At the ωB97M(2)//PBE0-D3(BJ) level, the gas-phase reaction AlF2Cl → AlFCl + F (remark: not checked against measurements) shows a bond dissociation enthalpy at 298 K of 634.4 kJ/mol.
According to PBE0-D3(BJ)//ωB97X-D3(BJ), the gas-phase dissociative electron attachment e⁻ + SiPhF3 → SiPhF2 + F⁻ (remark: not checked against measurements) has a thermochemical threshold energy at 0 K of 3.50 eV.
According to r²SCAN-D4//ωB97X-D3(BJ), the gas-phase dissociative ionization e⁻ + TiCp(OMe)3 → TiCp(OMe)2 + OCH3⁺ (rearranged) + 2 e⁻ (remark: not checked against measurements) has a thermochemical threshold energy at 0 K of 11.07 eV.
At the HSE06 on r²SCAN geometries (VASP) level, Ca on Ga's site at the coherent twin boundary on (111) in GaAs (F-43m) (a rotation twin, charge -1, relative to its site in the bulk on the polar fault's lower-energy side) (remark: not checked against measurements; uncertain by about 0.005 eV from the potential step across the fault) shows a site energy (1.2 Å from the fault's middle towards the anion face, in hexagonal stacking) of -0.066 eV and a site energy (2.0 Å from the fault's middle towards the cation face, in cubic stacking) of -0.100 eV.
According to scalar-relativistic r²SCAN, a single gas-phase pair of neutral As and Ir atoms (lowest state found, a positive value means Ir is the positive end of the dipole) has a dipole moment (1.4 Å apart) of -0.93 D, a dipole moment (1.5 Å apart) of -0.67 D, a dipole moment (1.6 Å apart) of -0.52 D, a dipole moment (1.8 Å apart) of -0.40 D and a dipole moment (2 Å apart) of -0.34 D.
According to r²SCAN+rVV10, a shorted capacitor of wurtzite Al0.67Sc0.33N (0001) between Mo(110) electrodes (8 cation planes thick, ordered alloy with zigzag chains of the rarer cation, bcc Mo strained to fit the film, abrupt single-domain model, with 2/3 N added for each outermost cation at its top interface, polarized toward the top interface) (remark: not checked against measurements) has a shift of the top interface's electron barrier from the stoichiometric interface's of 0.21 eV.
At the rev-vdW-DF2 level, SiH₂OH(a) → SiH₂(a) + OH(a) at the Si-terminated MoSi₂(112) surface, tetragonal polymorph (remark: this method missed its lab check) shows an activation barrier from the adsorbed reactant of 0.10 eV.
At the HSE06 on r²SCAN geometries level, an O atom (bonded to 4 Ga; 2.78 Å from the defect) at an O vacancy holding one H (charge +1; as H on metal; the missing O was bonded to 2 Ga and 1 Zn; nearest metals Ga at 1.9 Å, Ga at 2.0 Å, Ga at 3.2 Å, Ga at 3.3 Å and Zn at 3.5 Å) in amorphous Ga-Zn oxide (Ga:Zn = 5:1) (remark: such values missed their lab check; a learned potential made the glass) shows a quadrupole coupling C_Q of ¹⁷O of 3.47 MHz.
According to RPBE//rev-vdW-DF2, the reaction Ta((CH3)3CNH2)N* → TaN* + (CH3)3CNH2* on N-terminated ε-TaN(10-11) (remark: this method puts whole depositions too far uphill) has a reaction energy (each species adsorbed separately) of -0.08 eV.
At the GGA-PBEsol level, randomly distributed N interstitials in cubic Rh (rhodium) (Fm3̄m, no. 225) (concentration of 12.0 per 100 host sites) shows a density of states at the Fermi level of 1.5 states/(eV atom).
At the TASK level, interstitial H near the SiO₂/Si₀.₇₅Ge₀.₂₅(001) interface, with Si₀.₇₅Ge₀.₂₅ strained to match Si (5.6 Å inside a-SiO₂ from interface 1, coordinated by 1 O (q = +1) or 1 Si (q = -1)) (remark: one site in one model; one charge is only metastable; the same calculation in HSE06 missed its lab check) shows a transition level above valence band of Si0.75Ge0.25 (+1/0) of 0.94 eV.
At the r²SCAN level, a Zn atom (bonded to 4 O at 1.93 to 2.34 Å) in a-InZnO (In:Zn = 1:3) (pristine, quenched model 2) (remark: such values missed their lab check; a learned potential made the glass) shows a quadrupole coupling C_Q of ⁶⁷Zn of 44.8 MHz and a field-gradient asymmetry η of 0.37.
According to r²SCAN-D4/SMD//B3LYP-D4, the aqueous reaction CH3C(O)OOH + Si(OH)(SiH3)2(SnH3) → CH3COOH + Si(OH)(SiH3)(SnH3)(OSiH3) (undissociated molecules at 1 mol/L in pure water, no explicit solvent) (remark: checked against only a few measurements) has a Gibbs energy of reaction at 25 °C of -494.9 kJ/mol.
At the HSE06 ΔSCF level, a Si atom (bonded to 3 O at 1.60 to 1.62 Å and 1 Cl at 2.03 Å; bonded to the added Cl; 3.2 Å into the amorphous SiO2 from the interface) at a Si dangling bond (backed by three O) with added Cl (charge 0; 2.9 Å into the amorphous SiO2 from the interface) in a stack of SiO₂ on (001) silicon (remark: atoms' shifts narrowly missed their lab check; one small model of the interface; the frozen core made Si's shifts 12% too large in test molecules) shows a core-level Si 2p binding-energy shift (relative to the same atom without the defect) of 0.87 eV.
According to r²SCAN-D4/SMD//B3LYP-D4, the combined attack of HF and H₃O⁺ on a Si(OSiH₃)(OH)₂-OH cluster representing SiO₂ with Si–O bond rupture in aqueous medium (extra explicit H2O: 3, etchant: 1 mol/L, preassociated, mechanism: associative) (remark: this method missed its lab check) has a Gibbs energy of the reactant complex relative to the separated reactants (25 °C) of 24.1 kJ/mol, a Gibbs energy of the first transition state relative to the separated reactants (Si-F forms and 3 H transfers, 25 °C) of 59.5 kJ/mol, a Gibbs energy of the intermediate relative to the separated reactants (adduct, 25 °C) of 18.5 kJ/mol, a Gibbs energy of the second transition state relative to the separated reactants (Si-O breaks, 25 °C) of 28.4 kJ/mol and a Gibbs energy of the product complex relative to the separated reactants (25 °C) of -7.0 kJ/mol.
According to r²SCAN+rVV10//rev-vdW-DF2, the HCOOH* fragmentation step giving HCO* + OH* on an Ir(211) slab (remark: the same calculation in rev-vdW-DF2 missed its lab check) has an activation barrier from the adsorbed reactant of 0.46 eV and an energy of the transition state relative to the gas-phase reactant of -0.89 eV.
At the r²SCAN+rVV10 level, ClF₃ adsorbed on the bare a-InGaZnO₄ surface (a = amorphous) (associative (non-dissociative) adsorption at 0.86 nm⁻²) (remark: partly dissociated, with a bond stretched by over 18%; one small patch, and a learned potential made the glass; at best metastable, as a reacted form is lower in r2SCAN+rVV10) shows a shortest bond from adsorbate F to surface Zn of 1.97 Å and a largest change in Cl-F bond length on adsorption of 0.332 Å.
According to r²SCAN ΔSCF, an In atom (neighbours O at 2.07, 2.08, 2.28 and 2.40 Å; H at 1.81 Å; nearest metal Ga at 3.05 Å; 1.81 Å from the defect) at an O vacancy holding one H (charge +1; as H on metal; the missing O was bonded to 3 In and 1 Ga; nearest metals In at 1.9 Å, In at 2.5 Å, In at 2.6 Å, Ga at 2.7 Å and Zn at 3.0 Å) in amorphous In-Ga-Zn-O (In:Ga:Zn = 1:2:1) (remark: not checked against measurements; a learned potential made the glass; includes a lasting rearrangement of the glass; without the cell's charged background, about 0.2 eV higher per unit of positive charge) has a core-level In 3d binding-energy shift (relative to its element's mean in the defect-free film) of 0.24 eV.
At the HSE level, an N vacancy near the SiO₂/Si₃N₄ interface (d = 0.3 Å from interface 2 into a-Si₃N₄, local coordination 3 × Si) (remark: one site in one model; this method missed its lab check; includes rebonding) shows a mass-weighted displacement ΔQ between the charge states (+1/-1) of 8.5 amu^½ Å.
According to HSE06-D3(BJ)//r²SCAN+rVV10, the reaction Zr* + F* + Hacac(g) → Zr(acac)* + HF(g) at a top Zr atom (originally bonded to 6 F) on β-ZrF4(-111) (1.80 nm² cell) (remark: not checked against measurements) has a reaction energy of the ligand's uptake of -0.42 eV.
According to r²SCAN, an In atom (bonded to 4 O and 2 H; to 5 O without the defect; 1.86 Å from the defect) at an O vacancy holding two H (charge 0; as two H on metals; the missing O was bonded to 3 In; nearest metals In at 2.0 Å, In at 2.2 Å, In at 2.3 Å, Ga at 3.0 Å and Zn at 3.1 Å) in amorphous In-Ga-Zn-O (In:Ga:Zn = 4:2:3) (remark: not checked against measurements; a learned potential made the glass; with the core hole its sign may differ) has an initial-state In 1s binding-energy shift (relative to its element's mean in the defect-free film) of -0.02 eV and an initial-state In 1s binding-energy shift (relative to the same atom without the defect) of 0.30 eV.
According to r²SCAN+rVV10, originally bare TiN(100) in which 11.2 N per nm² were replaced by 2 O apiece (0.71 nm² supercell) (remark: a rebuilt layer, which a real surface needn't reach; from a provisional projection) has a mean ICOHP of the intact back bonds to N before the modification (surface Ti bonded to 1 O of the added atoms) of -3.11 eV and a mean ICOHP of the intact back bonds to N after the modification (surface Ti bonded to 1 O of the added atoms) of -3.25 eV.
At the ωB97X-D3(BJ) level, gaseous Ge(hmds)⁻ (triplet, anion of: (bis(trimethylsilyl)amido)germanium) shows a Hirshfeld charge on the Ge atom of -0.36 e, a Hirshfeld charge on the bis(trimethylsilyl)amido ligand of -0.64 e, a Hirshfeld spin population on the Ge atom of 1.61 and a Hirshfeld spin population on the bis(trimethylsilyl)amido ligand of 0.39.
According to HSE06 at r²SCAN's lattice, C on Al's site next to C on O's site in alpha-Al2O3 (R-3c) (charge +3, C1 symmetry) (remark: the structure may be metastable in r2SCAN) has a mean distance from C to 2 O neighbours (for the defect's C with the shorter distance to its nearest O) of 1.394 Å and a mean distance from C to 2 O neighbours (for the defect's C with the longer distance to its nearest O) of 1.475 Å.